Computed values

compound, space group, case, theory, remark, result
Cu3Mg2Zn, "P63/mmc, No. 194", -, r²SCAN, -, volume 14.4 Å³ per atom
CeNiPb, "F-43m, No. 216", -, r²SCAN, -, density 9.73 g/cm³; energy above competing phases 3 meV/atom; cohesive energy 4.32 eV/atom
Cs2HgSnTe4, "P4/nbm, No. 125", -, DD-r2SCANH with spin-orbit coupling, -, computed band gap 1.26 eV
Sn(BF4)2 (stannous fluoborate), "P4/nnc, No. 126", -, HSE06+D3, -, volume 15.2 Å³ per atom
K8ScS4, F-43m, -, r2SCAN+rVV10, "only rough, in a semimetal", ratio of the second-greatest to the greatest of the three principal plasma energies 1
HfTi3OsIr3Sb4, R3m, spin-orbit: if heavy, "the Boltzmann equation for a metal (r2SCAN, scaled by Ziman's formula, with PBEsol's spin-orbit correction)", -, "phonon-limited resistivity at 77 K by Ziman's formula in r2SCAN, with any correction for spin-orbit coupling 8.44 μΩ cm"
CrLiN2, "I-42d, No. 122", -, SCAN, -, computed band gap 0.00 eV
Mg2O4Pb, "Imma, No. 74", -, r²SCAN, -, shear modulus 64 GPa; Young's modulus 164 GPa
Pd6Zn5, "I4/mmm, No. 139", (110) face, r²SCAN, -, surface energy 1.49 J/m²
K4Te4Zr, "P21/c, No. 14", -, r²SCAN, -, formation energy -1.24 eV per atom
BC2F13OSe, "P1, No. 1", -, HSE06, -, computed least direct gap 6.66 eV
Cs2ORb4, "I41/acd, No. 142", -, PBEsol, -, computed band gap 0.00 eV